[DFT (r2SCAN)] Cd₂Pb₃S₃Te₂ (R3m): electron effective mass = 0.21 m_e
[DFT (r2SCAN)] Ni₂Co₇ (P3̄1m): elastic constant C13 = 113.4 GPa, elastic constant C33 = 425.0 GPa, elastic constant C44 = 84.67 GPa, largest spin moment on one atom = 2.010 μB, Poisson's ratio (Hill average) = 0.304, longitudinal speed of sound in a polycrystal = 6.175 km/s